[WC] cubic PdPtCu6 (Fm-3m): density of electronic states g(E) within roughly 0.4 eV on either side of the Fermi level = 0.407 states/eV per atom